Computed values

bare TiN(100), surface Ti atom (bonded to 5 N, and to N of the adsorbate; 0.2 Å above the adsorbate-free surface's top heavy atom) beside the adsorbed product of the step Zr(NEtMe)4 → Zr(NEtMe)3* + NEtMe*, coverage 0.86 per nm² by PBEsol ΔSCF on r2SCAN+rVV10 geometries (remark: its lab check passed, but had no case like this; its calibration, in a metal, may not carry over; the product may have lower forms) → binding energy of the Ti 2p3/2 photoemission line (zero at the Fermi level, calibrated using one measured line) 455.17 eV